First-principles data

formula & system & method & remark & result \\
\hline
AlN(10-10) passivated with one NH2 group on every outermost Al and one H atom on every outermost N & band of the Al-N stretch of NH2 bonded to Al and Mo (mixed with the wag of NH2 bonded to Al; 2 modes per cell) at the reacting site after the step N-H* + MoO2Cl2 → N-MoO2Cl* + HCl, simulation cell of 0.9 nm² & rev-vdW-DF2 & the product may have lower forms; less sure, as it couples to atoms that were held & harmonic wavenumber (intensity-weighted mean) 625 cm-1 \\
Hf2Si2O5N2 in non-crystalline form & reaction Hf-O + H2 → Hf-H + H-O of one molecule with one Hf-O bond, at one 2.11 Å bond picked for a low product, with the attacked Hf bonded to 4 O and 2 N, and the leaving O to 3 Hf at angles of 91° and 122° to the bond & PBE0-D3(BJ) on r2SCAN+rVV10 geometries & a learned potential made the glass & calculated gap of the cell at Γ (before the molecule comes) 4.85 eV; calculated gap of the cell at Γ (with the molecule beside it, before it reacts) 4.95 eV; calculated gap of the cell at Γ (at the transition state) 4.97 eV; calculated gap of the cell at Γ (in the product) 4.91 eV \\
corundum-type Ga2O3 & Si_i, q = +4, defect density 1×10²⁰ cm⁻³, RTA at 300 K, without phonon-carrier scattering & PBEsol (partly with r2SCAN force constants) + T-matrix and Boltzmann transport & the same calculation in r2SCAN missed its lab check on dopants that give free carriers; the defect's scattering is probably a little low & phonon frequency (below which 50% of the heat is carried) 2.1 THz; phonon mean free path (below which 50% of the heat is carried) 61 nm \\
A-type La2O3 & Ge_La–O_i, charge -1, on the O site with 4 La at 2.37 to 2.45 Å, atom: Ge with 4 O at 1.74 to 1.80 Å, part of the defect & PBEsol ΔSCF on r2SCAN geometries & such values missed their lab check & core-level Ge 2p binding-energy shift (relative to Ge on La's site at charge +1) -0.65 eV \\
Al_3/β-Si3N4(10-10) with surface NH2 and NH densities of 4.5 and 4.5 nm⁻², respectively & most stable structure located, not reacted with the substrate & DFT-PBEsol & the same calculation in r2SCAN+rVV10 missed its lab check; may include a change of the surface itself; an atom lies within the surface; the flat form isn't level & energy to detach one atom as an isolated adatom 1.90 eV \\
C vacancy near the interface of an Al2O3 layer on 4H-SiC(0001) & in 4H-SiC at a depth of 1.4 Å from its Si-face (0001) interface with Al2O3 (no. 1), 4 Si in the site's first shell & DFT-HSE06 & one site in one model; the defect moves or rebonds away from this site; this method missed its lab check & isotropic Si-29 hyperfine coupling of the atom with the most spin (charge state +1) -105.9 MHz \\
Si & In_Si–Se_Si, charge 0, spin 1/2, about C3v symmetry, nucleus: Si with 4 Si at 2.36 Å, 4.49 Å from the atom with the most spin, mean of 3 alike & r2SCAN on HSE06 geometries & probably depends on the cell's size; the isotropic part lacks core polarization & isotropic ²⁹Si hyperfine coupling a -9.52 MHz; axial ²⁹Si hyperfine coupling b (A∥ = a + 2b) 0.07 MHz \\
a bilayer of SnSSe (S-Sn-Se from the bottom) on SnSe2 in AbC BcA stacking & sites lettered from the bottom, anions in capitals, strained to a common lattice & rev-vdW-DF2 & not checked against measurements & valence band maximum relative to the vacuum above -5.791 eV; conduction band minimum relative to the vacuum above -5.519 eV \\